compound, symmetry, functional, result
BaAgAmSe3, Cmcm, r2SCAN+rVV10, average volume per atom 27.3 A^3/atom
Ba3NiZn3, C2/m, DFT (r2SCAN), average volume of barium atoms by Bader partitioning 32.4 Å3; average volume of nickel atoms by Bader partitioning 22.1 Å3; average volume of zinc atoms by Bader partitioning 30.2 Å3